Simulation summary

compound & space group & system & method & result \\
\hline
SrCaO2 & I41/amd & - & SOGGA11 & volume 16.4 Å^3/atom \\
TaCr2 & Fd-3m & -1% uniaxial strain along [111] & PBEsol & lowest zone-center optical phonon frequency (negative if imaginary) 153.6 1/cm \\
LaZn$_{3}$Si & P4mm & - & r²SCAN & density ρ 6.421 g cm⁻³; mean nearest-neighbour (NN) spacing 2.642 Å; unit-cell parameter a 4.150 Å; cell parameter along the c axis 5.454 Å; mean distance between the Zn site and its first-shell neighbors 2.537 Å \\
Hf$_{2}$Co & I4/mcm & - & TPSS & mean density of states in a window of roughly ±0.2 eV centred on E$_{F}$ 1.024 states/eV per atom \\